{"formula": "SrP4O11", "sg": "P2", "xc": "DFT (r2SCAN)", "atomic volume [Å^3/atom]": 13}
{"formula": "TiFe2Be", "sg": "#225", "xc": "DFT (r2SCAN)", "net magnetic moment μ [μB per atom]": 0.5}
{"formula": "K2Ra2V3F12", "sg": "#164", "xc": "r2SCAN+rVV10", "enthalpy of formation [eV/atom]": -3.4}
{"formula": "PI3", "sg": "#173", "xc": "hybrid DFT (HSE06)", "computed VBM–CBM gap [eV]": 2.8}
{"formula": "NiAs-type VP", "sg": "#194", "case": "double counting: fixed, kelvin: 600", "xc": "PBEsol+DMFT at 600 K with a fixed double counting, paramagnetic", "DMFT gap in the paramagnetic phase [eV]": 0.0, "mass enhancement m*/m from DFT+DMFT": 1.4, "Sommerfeld constant per formula unit calculated within DMFT [mJ/(mol K²)]": 5.0, "maximum single-axis long-lived local moment of the paramagnetic phase from DMFT [Bohr magnetons]": 0.4, "maximum DMFT instantaneous local moment √⟨m_z²⟩ [Bohr magnetons]": 1.88}
{"formula": "NiGaAl", "sg": "F-43m", "xc": "the learned potential PET-OMATPES, at its own relaxed structure and not DFT's", "MLIP-relaxed volume [Å^3/atom]": 14.78, "formation energy ΔEf with structures relaxed and evaluated by a machine-learned interatomic potential [eV/atom]": -0.408, "energy relative to competing phases from a machine-learning potential at its own optimized geometries [meV per atom]": 62}
{"formula": "ordered Ba0.5Sr0.5F2", "sg": "#141", "xc": "DFT (r2SCAN)", "net magnetic moment μ [μB per atom]": 0.0}
{"formula": "S", "sg": "#152", "xc": "r2SCAN+D4", "net magnetic moment μ [μB per atom]": 0.0}